DFT results

At the DFT (LDA) level, trigonal Zn2AsBr (space group P3m1) (-1.5% biaxial strain in the (11-20) plane) shows a total energy per atom referenced to zero strain of 1.956 meV per atom and a mean biaxial stress (tension positive) of -0.860 GPa.
According to PET-OMat-S (machine-learned potential), Ti2CN (space group Pmm2) (-1.2% biaxial strain in the (100) plane) has a total energy per atom referenced to zero strain of 4.215 meV per atom and a mean biaxial stress (tension positive) of -5.791 GPa.
According to SevenNet-0 (machine-learned potential), monoclinic potassium lithium tantalum oxide (KLiTa2O6) (space group C2) (+2% biaxial strain in the (010) plane, other dimensions held) has a total energy per atom referenced to zero strain of 5.319 meV per atom and a mean biaxial stress (tension positive) of 2.869 GPa.
According to PET-OMat-S+D3(BJ) (machine-learned potential), orthorhombic rubidium nickel sulfide (Rb2Ni3S4) (space group Fmmm) (-1.5% uniaxial strain along [010]) has a total energy per atom referenced to zero strain of 0.796 meV per atom and a σ (uniaxial, tension positive) of -0.823 GPa.
At the PET-OMat-S (machine-learned potential) level, trigonal GaAl2PAs2 (space group P3m1) (-1% biaxial strain in the (0001) plane) shows a total energy per atom referenced to zero strain of 2.294 meV per atom and a mean biaxial stress (tension positive) of -1.639 GPa.
According to GFN1-xTB (tight binding), hexagonal zirconium nickel silicide (ZrNi6Si6) (space group P6/mmm) (+0.75% uniaxial strain along [0001]) has a total energy per atom referenced to zero strain of 0.654 meV per atom and a σ (uniaxial, tension positive) of 1.448 GPa.
At the CHGNet 0.3.0 (machine-learned potential) level, monoclinic SrAl4O7 (strontium dialuminate) (space group C2/c) (-2.4% uniaxial strain along [100]) shows a total energy per atom referenced to zero strain of 2.361 meV per atom and a σ (uniaxial, tension positive) of -2.332 GPa.
According to SevenNet-0 (machine-learned potential), tetragonal Mn-Fe-Ni compound Mn6FeNi7 (space group P4/mmm) (-1.5% biaxial strain in the (001) plane) (remark: doubtful: it relaxed to a cell whose proportions differ from the given one's by over 8%) has a total energy per atom referenced to zero strain of 1.086 meV per atom and a mean biaxial stress (tension positive) of -0.960 GPa.
At the PET-MAD-S 1.6 (machine-learned potential) level, MgZnTi2O6 (space group R3) (+0.5% biaxial strain in the (0001) plane) shows a total energy per atom referenced to zero strain of 0.638 meV per atom and a mean biaxial stress (tension positive) of 1.983 GPa.
At the MACE-MPA-0 (machine-learned potential) level, SnSi4 (space group Cm) (+2.4% biaxial strain in the (001) plane, other dimensions held) shows a total energy per atom referenced to zero strain of 13.94 meV per atom and a mean biaxial stress (tension positive) of 3.843 GPa.
According to MACE-MPA-0 (machine-learned potential), rhombohedral scandium niobium carbide (ScNbC2) (space group R-3m) (+1% biaxial strain in the (0001) plane) has a total energy per atom referenced to zero strain of 3.038 meV per atom and a mean biaxial stress (tension positive) of 4.029 GPa.
At the PBE+D3(BJ) level, InGaSeTe (space group R3m) (+2.4% biaxial strain in the (0001) plane) shows a total energy per atom referenced to zero strain of 7.684 meV per atom and a mean biaxial stress (tension positive) of 1.714 GPa.
At the SevenNet-0+D3(BJ) (machine-learned potential) level, rhombohedral lithium zirconium tungsten oxide (Li2ZrWO6) (space group R3) (-3% biaxial strain in the (0001) plane) shows a total energy per atom referenced to zero strain of 12.29 meV per atom and a mean biaxial stress (tension positive) of -6.140 GPa.
According to DFT-PBE, cubic thallium magnesium zinc hydride (Tl2MgZnH6) (space group Fm-3m) (+2.4% biaxial strain in the (110) plane, other dimensions held) has a total energy per atom referenced to zero strain of 4.744 meV per atom and a mean biaxial stress (tension positive) of 2.317 GPa.
According to MACE-MPA-0 (machine-learned potential), monoclinic GeSiN2O (space group P21) (+2% biaxial strain in the (100) plane, other dimensions held) has a total energy per atom referenced to zero strain of 7.671 meV per atom and a mean biaxial stress (tension positive) of 4.605 GPa.
According to DFT-PBEsol, tetragonal hafnium zirconium titanium oxide (Hf2ZrTiO8) (space group P-42m) (+2.4% biaxial strain in the (001) plane) has a total energy per atom referenced to zero strain of 16.15 meV per atom and a mean biaxial stress (tension positive) of 10.11 GPa.
According to DFT (LDA), a sheet of cobalt iridium chloride (CoIrCl6) (+2.25% biaxial strain in its plane) has a total energy per atom referenced to zero strain of 7.259 meV per atom and an average in-plane stress (tensile positive) of 1.440 N/m.
At the WC level, cubic ordered Sc0.75In0.25N (space group Pm-3m) (-1.6% biaxial strain in the (001) plane) shows a total energy per atom referenced to zero strain of 8.200 meV per atom and a mean biaxial stress (tension positive) of -7.177 GPa.
According to DFT (r2SCAN), trigonal gallium aluminum phosphide (Ga2AlP3) (space group P3m1) (-1% biaxial strain in the (0001) plane) has a total energy per atom referenced to zero strain of 2.810 meV per atom and a mean biaxial stress (tension positive) of -2.134 GPa.
At the DFT (r2SCAN) level, a sheet of WS2 (tungsten disulfide) (-2% biaxial strain in its plane) shows a total energy per atom referenced to zero strain of 15.05 meV per atom and an average in-plane stress (tensile positive) of -4.177 N/m.
At the MACE-MPA-0 (machine-learned potential) level, rhombohedral Mg2PCl (space group R3m) (-2.4% biaxial strain in the (0001) plane) shows a total energy per atom referenced to zero strain of 8.624 meV per atom and a mean biaxial stress (tension positive) of -2.284 GPa.
According to PET-OMAD-S (machine-learned potential), orthorhombic RuB4 (ruthenium tetraboride) (space group Pnnm) (+2.4% uniaxial strain along [100], other dimensions held) has a total energy per atom referenced to zero strain of 4.813 meV per atom and a σ (uniaxial, tension positive) of 7.279 GPa.
At the rigid-ion Morse (force field) level, rutile tin dioxide (space group P42/mnm) (+2.4% shear strain between [100] and [001]) shows a total energy per atom referenced to zero strain of 2.707 meV per atom and a shear stress σs of 3.002 GPa.
According to PET-OMat-S (machine-learned potential), trigonal Te (space group P3221) (+1.6% uniaxial strain along [11-20]) (remark: doubtful: it relaxed to a cell whose proportions differ from the given one's by over 8%) has a total energy per atom referenced to zero strain of 0.305 meV per atom and a σ (uniaxial, tension positive) of 0.158 GPa.